DFT results

r2SCAN meta-GGA predicts that AuPd2Ra2 (space group Cmce) has a crystal density of 10.20 g/cc, an energy above the convex hull of competing phases of 27 meV/atom, an atomization energy per atom of 3.47 eV/atom and a density of states at the Fermi energy of 0.56 per eV per atom.

r2SCAN meta-GGA predicts that the (02-21) surface of Si13C14P (space group R3) has a surface formation energy of 3.3 J m⁻².

r2SCAN+U gives the (11-1) surface of Rb5Cu5O12 (space group C2/m) a surface formation energy of 0.2 J m⁻².

r2SCAN+U gives Ta2V4O9 (space group P-3c1) a calculated optical absorption edge minus bandgap of 0.10 eV, a birefringence at 589 nm of 1.249 and a refractive index at 589 nm of 3.00.

r2SCAN meta-GGA predicts that WTi2Si6 (space group C222) has a volume of 14 Å^3/atom.

r2SCAN meta-GGA gives the (001) surface of Sn2NiFeTi2 (space group P-4m2) a work function of 3.9 eV.

r2SCAN meta-GGA gives Ta3Li2S6 (space group P6_3/mcm) a shear modulus of 52 GPa and a Young's modulus of 126 GPa.

r2SCAN+rVV10 gives Si8BC8P (space group P3m1) a lattice contribution to the thermal conductivity along a at 300 K (Boltzmann transport, r2SCAN functional) of 377.58 W/m·K, a κL along b at 300 K (r2SCAN, phonon BTE) of 377.58 W/m·K, a c-axis lattice thermal conductivity at 300 K from the Boltzmann transport equation with r2SCAN of 243.50 W/m·K, a Λ50 at 300 K (phonon BTE, r2SCAN) of 555.5 nm, an isotopically pure average lattice thermal conductivity at 300 K (r2SCAN, BTE) of 373.82 W/m·K and a four-phonon contribution to the total scattering rate of heat-carrying phonons at 300 K (BTE, r2SCAN) of 1.2 %.

r2SCAN meta-GGA predicts that ZnCu6Pd (space group Fm-3m) has a volume of 12 Å^3/atom.

at 0 K, r2SCAN gives ZnHg3Mg4Li8P8 (space group P-4m2) a largest component of the clamped Pockels tensor of 8.63 pm/V, a max. n³r^S/ε (ε parallel to the field) of 13.45 pm/V and a clamped n³r along the optimal direction of 229.0 pm/V.

HSE06 hybrid DFT predicts that ZnPrRbS3 (space group Pnma) has a highest zone-centre vibrational wavenumber from HSE06, excluding the LO shift of 323 cm-1, an IR intensity of the strongest mode (HSE06) of 423 km/mol per formula unit, a volume-normalized sum of all IR mode intensities calculated with HSE06 of 14.37 km/mol per Å³, a fraction of the total IR intensity in the strongest line (HSE06) of 20 % and a ν (strongest IR line, HSE06) of 205 cm-1.

r2SCAN+rVV10 gives Ga3GeSbAs2 (space group Imm2) a calculated band gap Eg of 0.5 eV.

HSE06 hybrid DFT predicts that Dy6H8S5 (space group R-3m) (remark: 4f levels left out) has a calculated minimum direct energy gap of 1.91 eV.

G0W0 from r2SCAN predicts that Ta2AcO6 (space group P4/mmm) (start: r²SCAN) has a hot-electron lifetime at 2 eV (G0W0) of 1.1 fs, a G0W0 electron inelastic scattering length at 2 eV of 0.4 nm and a G0W0 electron inelastic scattering length at 5 eV of 0.6 nm.

r2SCAN+rVV10 gives Al2BeTe4 (space group Amm2) a bulk modulus B0 of 36 GPa.

r2SCAN meta-GGA predicts that PdZr2Hf (space group P4/nmm) has a crystal density of 9.45 g/cc, an energy above the convex hull of competing phases of 27 meV/atom, an atomization energy per atom of 5.82 eV/atom and a density of states at the Fermi energy of 0.92 per eV per atom.

r2SCAN meta-GGA gives V2ScAgTe4 (space group P2/m) a bulk modulus B0 of 62 GPa.

r2SCAN meta-GGA predicts that the (001) surface of La2Ca2Li12Te3 (space group P4/nmm) has a surface formation energy of 0.4 J m⁻².

HSE06 hybrid DFT gives ThGeO4 (space group I41/amd) a calculated minimum direct energy gap of 5.99 eV.

Boltzmann equation in PET-MAD, on a structure that the potential relaxed and DFT didn't gives ZrSnO4 (space group Pmma) (temperature: 300, grain: 20) an average κL at 300 K (MLIP, BTE) of 18.74 W/m·K, a MLIP-BTE lattice thermal conductivity κL in the best-conducting direction at 300 K of 24.14 W/m·K, a lattice contribution to the thermal conductivity at 300 K, minimized over direction (Boltzmann equation, ML interatomic potential) of 13.55 W/m·K, a max-to-min anisotropy ratio of the phonon thermal conductivity at 300 K from BTE calculations with a machine-learned force field of 1.78, an average lattice thermal conductivity without isotope scattering at 300 K from the Boltzmann transport equation with a machine-learned interatomic potential of 19.25 W/m·K and an average phonon linewidth-to-frequency ratio at 300 K from the Boltzmann transport equation with a machine-learned interatomic potential of 1.42 %.

r2SCAN meta-GGA predicts that TiOF (space group Pmn2_1) has a formation enthalpy of -3.4 eV/atom.

r2SCAN meta-GGA predicts that InTbF4 (space group Cm) has a volume of 17 Å^3/atom.

r2SCAN meta-GGA gives OsS2 (space group Pnnm) a crystal density of 9.06 g/cc, an energy above the convex hull of competing phases of 27 meV/atom and an atomization energy per atom of 5.15 eV/atom. As measured, OsS2 (Pa-3) has a cohesive energy of 5.19 eV per atom. As measured, OsS2 (cubic, Pa-3) has a density of 9.47 g/cm³.

r2SCAN meta-GGA gives rock-salt ZrP a transport spin polarization (negative if minority spins dominate) of 0.00 %, a ħω_p (minimum over directions) of 6.72 eV, a maximum plasma frequency over all directions of 6.72 eV, an electron mean free path–resistivity product λρ_0 of 9.5 10⁻¹⁶ Ω m², a best-axis resistivity scaling figure of merit ρ0 × λ of 9.5 10⁻¹⁶ Ω m² and a worst-axis ρλ product of 9.5 10⁻¹⁶ Ω m².